DFT results

- AgHg2PO4 (Pbam): r²SCAN non-SOC r2SCAN band gap 1.64 eV
- monoclinic CsHgIBr2 (P21/m, no. 11): r²SCAN non-SOC r2SCAN band gap 2.52 eV
- triclinic C14H40Si6 (P-1, no. 2): r²SCAN non-SOC r2SCAN band gap 5.29 eV
- Ag2HfBr6 (R-3): r²SCAN non-SOC r2SCAN band gap 2.78 eV
- orthorhombic rubidium lithium indium arsenide Rb2LiInAs2 (Ibam, no. 72): r²SCAN non-SOC r2SCAN band gap 1.25 eV
- tetragonal francium calcium phosphide FrCaP (P4/nmm, no. 129): r²SCAN non-SOC r2SCAN band gap 1.85 eV
- trigonal BaTi(PO4)2 (P-3m1, no. 164): r²SCAN non-SOC r2SCAN band gap 2.83 eV; vs experiment: BaTi(PO4)2 (phase not stated): band gap 3.8 eV (298 K)
- BiGaSe3 (Ama2): r²SCAN non-SOC r2SCAN band gap 1.57 eV